Simulation summary

Within r2SCAN, PtNi2Cu3 (Amm2, no. 38) (strained +2.25% in shear between [001] and [100]) is found to have a mean nearest-neighbour (NN) spacing of 2.479 Å, a shortest Pt–neighbor distance in the first coordination shell of 2.577 Å and a largest Pt–ligand distance in the first coordination shell of 2.624 Å.
AgAlGeO4 (I-4, no. 82) (under biaxial strain of +2.4% in the (001) plane, other dimensions fixed) was studied in r2SCAN, where its mean nearest-neighbour (NN) spacing equals 1.834 Å, its shortest Al–neighbor distance in the first coordination shell equals 1.749 Å and its largest Al–ligand distance in the first coordination shell equals 1.795 Å.